We ran r²SCAN+rVV10 on Ba7BiSe5 (space group Cmcm, no. 63) and found that its C11 is 61.8 GPa, its C12 is 26.4 GPa, its C13 is 19.2 GPa, its C22 is 49.4 GPa, its C23 is 23.2 GPa and its C33 is 54.8 GPa.
We ran r2SCAN meta-GGA on fergusonite lutetium tantalate (space group C2/c, no. 15) and found that its C44 is 63.8 GPa, its C55 is 108 GPa, its C66 is 68.4 GPa, its C15 is 6.0 GPa, its C25 is -9.5 GPa and its C35 is -23.4 GPa.